{"formula": "Hf4PtCu", "sg": "P2/m", "xc": "DFT (r2SCAN)", "lattice constant a [Å]": 4.523, "b lattice parameter [Å]": 4.532, "cell parameter along the c axis [Å]": 5.973, "mass per unit volume [g/cc]": 14.25, "⟨d_NN⟩ [Å]": 2.846, "mean separation ⟨d⟩ between hafnium and its 13 closest neighbors [Å]": 3.071}
{"formula": "CoPt3Ni2Al6", "sg": "C2/m", "case": "Ge_Al center (next to 2 Co, 2 Ni and 4 Pt), substituted fraction x = 1/12", "xc": "PET-OMat-S (machine-learned potential)", "remark": "not the ground state", "energy of substitution [eV]": 1.66}
{"formula": "K2CdSnS4(100)", "sg": "I-4", "case": "18.1 Å slab", "xc": "hybrid DFT (HSE06)", "⟨d_NN⟩ [Å]": 2.605, "vertical distance between the film's topmost and bottommost nuclei [Å]": 16.85, "min. internuclear distance [Å]": 2.313}
{"formula": "HgZn4SeTe4(010)", "sg": "Cm", "case": "8.6 Å slab", "xc": "r2SCAN+rVV10", "electron affinity (EA) [eV]": 3.56}
{"formula": "LaY2Ir7Cu2", "sg": "C2/m", "case": "Sc_Y center, substituted fraction x = 1/6", "xc": "DFT-PBEsol", "N(E) within ~0.4 eV of E_F [states/eV per atom]": 0.724}
{"formula": "scheelite-type YVO4", "sg": "I41/a", "case": "Au substituting for V, 1 in 4", "xc": "DFT-PBEsol", "total magnetic moment per cell [Bohr magnetons]": 2, "largest local magnetic moment (spin contribution) [Bohr magnetons]": 0.458}
{"formula": "Hf2Ti4In2C", "sg": "I4/mmm", "case": "In_Ti (q = 0) center, supercell size: 36 atoms, reference: pure elements", "xc": "DFT (r2SCAN)", "ΔE_f [eV]": 1.07}
{"formula": "InLaTe3Zn", "sg": "Cmcm", "case": "boron on the zinc site, 1 out of 6", "xc": "hybrid DFT (HSE06)", "calculated largest gap near E_F [eV]": 1.143, "calculated gap between the highest occupied and lowest unoccupied levels [eV]": 0.000}
{"formula": "Cr2As(001)", "sg": "P4/nmm", "case": "18.7 Å slab", "xc": "DFT (LDA)", "remark": "doubtful", "work function [eV]": 4.26}
{"formula": "NaAg2TlSe2", "sg": "P-3m1", "case": "(11-20) surface, 6.7 Å film", "xc": "WC", "calculated smallest direct gap [eV]": 0.806}
{"formula": "Ag2PdF4", "sg": "P21/c", "xc": "hybrid DFT (HSE06)", "remark": "doubtful", "hole eff. mass (directional harmonic avg.) [m_e]": 1.833}
{"formula": "Na4NiTeO6", "sg": "P-1", "case": "V_Ni (q = 0) center, 48 atoms/cell", "xc": "DFT (r2SCAN)", "total magnetic moment per cell [Bohr magnetons]": 6, "largest local magnetic moment (spin contribution) [Bohr magnetons]": 1.888}
{"formula": "BaPdGe(001)", "sg": "P213", "case": "13.5 Å slab", "xc": "DFT (r2SCAN)", "N(E) within ~0.2 eV of E_F [states/eV per atom]": 0.487}
{"formula": "In2CS", "sg": "P-4m2", "xc": "DFT-PBEsol", "second-order elastic constant C44 [GPa]": 42.48, "ν (Hill average)": 0.311, "aggregate compressional wave velocity V_P [km s⁻¹]": 4.934, "aggregate shear-wave velocity V_S [km s⁻¹]": 2.582, "Θ_D (elastic) [K]": 314.5}
{"formula": "Sc4Pd2Ag(0001)", "sg": "R-3m", "case": "14.8 Å slab", "xc": "hybrid DFT (HSE06)", "calculated energy gap [eV]": 0.00}
{"formula": "Bi4Se4I3Cl", "sg": "Pm", "xc": "DFT-PBEsol", "CBM effective mass [m_e]": 0.30}